First-principles data

At the r2SCAN level, a (010)-oriented ordered Mn2Ga0.5Al2.5 surface (C2/m) (7.9 Å thick) shows a N(E) within ~0.2 eV of E_F of 0.583 states/eV per atom, a spin polarization near E_F of -27.46 % and a highest spin moment of any atom of 3.787 μB.
At the TM level, Y2Ir3GaSi4 (C222) shows a N(E) within ~0.4 eV of E_F of 0.481 states/eV per atom.